Calculated properties

reaction Ti(N(CH3)2)3(Cp)* → Ti(cyclo[CCHCHCHCH])(N(CH3)2)3* + H* on Al-terminated γ-TiAl(110) by harmonic transition-state theory on r2SCAN+rVV10//rev-vdW-DF2 (remark: the same calculation in rev-vdW-DF2 missed its lab check on barriers; the energy of spin polarization is rev-vdW-DF2's; the slab's lower magnetic state isn't used) → log10 kf(200 °C) in s⁻¹ 1.6, log10 kf(300 °C) in s⁻¹ 3.5, log10 kf(400 °C) in s⁻¹ 4.9, log10 of the reverse rate constant in s⁻¹ at 300 °C, per site at unit coverages -1.6, base-10 logarithm of the reactive sticking coefficient at 300 °C -7.5